First-principles data

crystal  symmetry  method  result
Y$_{4}$AgBiS$_{8}$  R3m, rhombohedral  r2SCAN+rVV10 and r2SCAN  elastic constant (C11) 90.0 GPa; elastic constant (C12) 49.8 GPa; elastic constant (C13) 49.1 GPa; elastic constant (C33) 98.1 GPa; elastic constant (C44) 13.5 GPa; elastic constant (C14) 4.3 GPa
In$_{2}$GeS  I$\bar{4}$2d, tetragonal  r2SCAN+rVV10 and r2SCAN  elastic constant (C11) 70.2 GPa; elastic constant (C12) 47.6 GPa; elastic constant (C13) 44.5 GPa; elastic constant (C33) 78.6 GPa; elastic constant (C44) 31.2 GPa; elastic constant (C66) 33.9 GPa
KGeON  Pca21  DFT (r2SCAN)  elastic constant (C44) 26.6 GPa; elastic constant (C55) 60.9 GPa; elastic constant (C66) 18.1 GPa
BaSn$_{2}$O$_{3}$  C2, monoclinic  DFT (r2SCAN)  elastic constant (C44) 8.5 GPa; elastic constant (C55) 15.2 GPa; elastic constant (C66) 17.6 GPa; elastic constant (C15) -3.8 GPa; elastic constant (C25) 1.5 GPa; elastic constant (C35) -1.5 GPa
ScSnO$_{2}$F  P4mm, tetragonal  DFT (r2SCAN)  elastic constant (C11) 148 GPa; elastic constant (C12) 67.5 GPa; elastic constant (C13) 48.5 GPa; elastic constant (C33) 38.8 GPa; elastic constant (C44) 22.3 GPa; elastic constant (C66) 93.2 GPa
brownmillerite Ca$_{2}$Cr$_{2}$O$_{5}$  -  r2SCAN+U and HSE06  elastic constant (C44) 84.0 GPa; elastic constant (C55) 49.3 GPa; elastic constant (C66) 59.6 GPa
NdTa$_{7}$O$_{19}$ (neodymium heptatantalate)  P$\bar{6}$c2, hexagonal  DFT (r2SCAN)  elastic constant (C11) 258 GPa; elastic constant (C12) 240 GPa; elastic constant (C13) 103 GPa; elastic constant (C33) 417 GPa; elastic constant (C44) 80.8 GPa
Ag2CdGeS4  I-42m  DFT (r2SCAN)  elastic constant (C11) 74.9 GPa; elastic constant (C12) 56.3 GPa; elastic constant (C13) 54.0 GPa; elastic constant (C33) 77.7 GPa; elastic constant (C44) 20.0 GPa; elastic constant (C66) 25.3 GPa
BaAg$_{2}$GeSe$_{2}$S$_{2}$  C2, monoclinic  r2SCAN+rVV10 and r2SCAN  elastic constant (C44) 19.2 GPa; elastic constant (C55) 16.1 GPa; elastic constant (C66) 13.0 GPa; elastic constant (C15) -12.9 GPa; elastic constant (C25) -4.0 GPa; elastic constant (C35) -10.8 GPa
Fe2SeS3  Pm  DFT (r2SCAN)  elastic constant (C44) 97.1 GPa; elastic constant (C55) 134 GPa; elastic constant (C66) 136 GPa; elastic constant (C15) 4.9 GPa; elastic constant (C25) -0.8 GPa; elastic constant (C35) -6.2 GPa
Ga$_{2}$S$_{3}$ (digallium trisulfide)  Cm, monoclinic  r2SCAN+rVV10 and r2SCAN  elastic constant (C46) -0.8 GPa
Hg$_{2}$ZnS$_{3}$  Cmc2$_{1}$, orthorhombic  DFT (r2SCAN)  elastic constant (C11) 92.9 GPa; elastic constant (C12) 54.1 GPa; elastic constant (C13) 43.9 GPa; elastic constant (C22) 94.2 GPa; elastic constant (C23) 45.0 GPa; elastic constant (C33) 108 GPa